## Cu [Fm-3m], Br trapped at a vacancy, vacancies in equilibrium, under 1 bar of Br2, if no compound forms
r2SCAN results
remark: not checked against measurements
log10 of the equilibrium concentration of dissolved Br in atoms per host atom at 100 °C: -34.2
log10 of the equilibrium concentration of dissolved Br in atoms per host atom at 400 °C: -20.7
log10 of the equilibrium concentration of dissolved Br in atoms per host atom at 800 °C: -14.5

## TiAlN2 [I41/amd, #141], Br interstitial defect (Br_i), Br_N plus the kicked-out N atom, p_HBr = p_H2 = 1 bar, competing compounds not considered
PBEsol on rescaled r2SCAN geometries results
remark: not checked against measurements; the small cell strains the interstitial, raising its energy
log10 of the equilibrium concentration of dissolved Br in atoms per host atom at 100 °C: -139.0
log10 of the equilibrium concentration of dissolved Br in atoms per host atom at 400 °C: -79.4
log10 of the equilibrium concentration of dissolved Br in atoms per host atom at 800 °C: -51.7

## aluminium [Fm-3m, #225], Br interstitial defect (Br_i), at 1 bar Br2, assuming no compound formation
PBEsol on rescaled r2SCAN geometries results
remark: not checked against measurements; the small cell strains the interstitial, raising its energy
log10 of the equilibrium concentration of dissolved Br in atoms per host atom at 100 °C: -57.8
log10 of the equilibrium concentration of dissolved Br in atoms per host atom at 400 °C: -34.1
log10 of the equilibrium concentration of dissolved Br in atoms per host atom at 800 °C: -23.0